When one adsorbed platinum atom at a step with a triangular microfacet (B type) on the (0001) surface of magnesium is calculated with r²SCAN+rVV10 (remark: the adatom is metastable, as it's lower once it enters or rearranges the surface), the first-neighbour Mg distance at the step foot is 2.44 Å and the magnitude of the Hirshfeld-partitioned spin moment at the step foot is 0.00 μB.